Within PET-MAD-S 1.6 (machine-learned potential), NaRhSe$_2$ (No. 166) is found to have an isotropic shear modulus μ (Hill approximation) of 31.73 GPa, a Young's modulus (Voigt–Reuss–Hill average) of 80.38 GPa, a C$_{11}$ of 129.6 GPa, a C$_{12}$ of 41.71 GPa, a C$_{13}$ of 34.15 GPa and a C$_{33}$ of 66.75 GPa.

Nb$_3$Co (No. 223) was studied in r²SCAN, where its isotropic shear modulus μ (Hill approximation) equals 89.04 GPa, its Young's modulus (Voigt–Reuss–Hill average) equals 233.0 GPa, its C$_{11}$ equals 389.3 GPa, its C$_{12}$ equals 109.7 GPa, its C$_{44}$ equals 65.29 GPa and its polycrystalline Poisson's ratio ν (Hill average) equals 0.308.

Within MACE-MPA-0 (machine-learned potential), ScTaO$_4$ (No. 12) is found to have an isotropic shear modulus μ (Hill approximation) of 56.58 GPa, a Young's modulus (Voigt–Reuss–Hill average) of 151.7 GPa, a polycrystalline Poisson's ratio ν (Hill average) of 0.341, a v$_L$ (polycrystal) of 6.399 km s⁻¹, a speed of sound (shear waves, polycrystal) of 3.147 km s⁻¹ and a Θ$_D$ (elastic) of 436.0 K.

Within LDA, AgCuHgSnTe$_4$ (No. 82) is found to have an isotropic shear modulus μ (Hill approximation) of 17.40 GPa, a Young's modulus (Voigt–Reuss–Hill average) of 46.96 GPa, a C$_{11}$ of 66.69 GPa, a C$_{12}$ of 44.81 GPa, a C$_{13}$ of 44.84 GPa and a C$_{33}$ of 64.72 GPa.

Within GGA-PBEsol, Mg$_4$S$_3$O$_5$ (No. 146) is found to have an isotropic shear modulus μ (Hill approximation) of 44.80 GPa, a Young's modulus (Voigt–Reuss–Hill average) of 116.2 GPa, a maximum zone-centre vibrational frequency of the computational cell of 768.7 cm^-1, a mixing enthalpy with respect to Pa$\bar{3}$ MgO$_2$ and Pa$\bar{3}$ MgS$_2$ of 19.53 meV/atom, a polycrystalline Poisson's ratio ν (Hill average) of 0.297 and a v$_L$ (polycrystal) of 7.178 km s⁻¹.

Within GGA-PBEsol, scheelite-type KTcO$_4$ is found to have an isotropic shear modulus μ (Hill approximation) of 11.78 GPa, a Young's modulus (Voigt–Reuss–Hill average) of 30.07 GPa, a C$_{11}$ of 35.67 GPa, a C$_{12}$ of 16.24 GPa and a C$_{13}$ of 15.65 GPa.

Sc4As3Sb (Cmmm) was studied in PET-OMAD-S (machine-learned potential), where its isotropic shear modulus μ (Hill approximation) equals 45.63 GPa, its Young's modulus (Voigt–Reuss–Hill average) equals 115.2 GPa, its polycrystalline Poisson's ratio ν (Hill average) equals 0.263, its v$_L$ (polycrystal) equals 5.215 km s⁻¹, its speed of sound (shear waves, polycrystal) equals 2.959 km s⁻¹ and its Θ$_D$ (elastic) equals 355.2 K.

Within PET-MAD-S 1.6 (machine-learned potential), CsIrSe$_2$ (No. 194) is found to have an isotropic shear modulus μ (Hill approximation) of 30.23 GPa, a Young's modulus (Voigt–Reuss–Hill average) of 77.67 GPa, a C$_{11}$ of 120.8 GPa, a C$_{12}$ of 46.70 GPa, a C$_{13}$ of 36.46 GPa and a C$_{33}$ of 76.69 GPa.